AM05 gives GaRhS (Pmn2₁, no. 31) (+1% uniaxial strain along [010]) an energy relative to the unstrained cell of 0.894 meV/atom and a uniaxial stress, positive in tension of 1.788 GPa.
PET-OMat-S (machine-learned potential) predicts that Ti3Si4C7 (R3m) (-2% biaxial strain in the (10-10) plane) has an energy relative to the unstrained cell of 11.64 meV/atom and a mean in-plane stress, positive in tension of -8.182 GPa.
SevenNet-0 (machine-learned potential) gives Al5Sb3As2 (Cm) (+0.75% biaxial strain in the (001) plane) an energy relative to the unstrained cell of 0.732 meV/atom and a mean in-plane stress, positive in tension of 0.570 GPa.
BEEF-vdW gives Hf₂GeN₄ (I4̄2d, no. 122) (-1.2% uniaxial strain along [001]) an energy relative to the unstrained cell of 1.418 meV/atom and a uniaxial stress, positive in tension of -2.827 GPa.
rigid-ion Morse (force field) gives ordered Mg₀.₇₅Zn₀.₂₅O (C2/m, no. 12) (+1.5% biaxial strain in the (100) plane, other dimensions held) an energy relative to the unstrained cell of 5.281 meV/atom and a mean in-plane stress, positive in tension of 5.796 GPa.
r²SCAN predicts that yttrium monoaluminate (YAlO₃) (Imma, no. 74) (-3% uniaxial strain along [100], other dimensions held) has an energy relative to the unstrained cell of 12.22 meV/atom and a uniaxial stress, positive in tension of -13.36 GPa.
PET-OMAD-S (machine-learned potential) predicts that trinickel carbide (Ni₃C) (R3̄c, no. 167) (+1% biaxial strain in the (10-10) plane) has an energy relative to the unstrained cell of 1.528 meV/atom and a mean in-plane stress, positive in tension of 2.617 GPa.
PBEsol predicts that Rb2TeO3 (P321) (+0.75% biaxial strain in the (0001) plane) has an energy relative to the unstrained cell of 0.449 meV/atom and a mean in-plane stress, positive in tension of 0.417 GPa.
PBEsol predicts that Sn₂Ge₃S₂Te₃ (Cm, no. 8) (-1% uniaxial strain along [100]) has an energy relative to the unstrained cell of 0.357 meV/atom and a uniaxial stress, positive in tension of -0.457 GPa.
SevenNet-l3i5 (machine-learned potential) gives VCsS₂ (C2/c, no. 15) (-1% uniaxial strain along [010]) an energy relative to the unstrained cell of 0.133 meV/atom and a uniaxial stress, positive in tension of -0.136 GPa.
PBEsol gives CdMgSTe (Pmm2, no. 25) (-4.5% biaxial strain in the (001) plane) an energy relative to the unstrained cell of 17.01 meV/atom and a mean in-plane stress, positive in tension of -2.208 GPa.
MACE-MPA-0 (machine-learned potential) predicts that Pd₅Ta (Cmmm, no. 65) (+2.4% biaxial strain in the (010) plane, other dimensions held) has an energy relative to the unstrained cell of 21.91 meV/atom and a mean in-plane stress, positive in tension of 8.789 GPa.
Stillinger-Weber (force field) gives ordered Cd₀.₅Zn₀.₅Se (P4̄m2, no. 115) (-2% biaxial strain in the (001) plane) an energy relative to the unstrained cell of 6.655 meV/atom and a mean in-plane stress, positive in tension of -2.137 GPa.
vdW-DF3-opt2 predicts that indium gallium zinc oxide (InGaZnO₄) (R3m, no. 160) (-2% biaxial strain in the (0001) plane) has an energy relative to the unstrained cell of 9.301 meV/atom and a mean in-plane stress, positive in tension of -5.978 GPa.
r²SCAN gives scandium sesquisulfide (Sc₂S₃) (R3̄c, no. 167) (+1.6% biaxial strain in the (11-20) plane, other dimensions held) an energy relative to the unstrained cell of 6.537 meV/atom and a mean in-plane stress, positive in tension of 2.981 GPa.
PET-OMat-S (machine-learned potential) predicts that ordered Sr₀.₅Ca₀.₅Br (R3̄m, no. 166) (+3% uniaxial strain along [1-100]) has an energy relative to the unstrained cell of 1.914 meV/atom and a uniaxial stress, positive in tension of 0.487 GPa.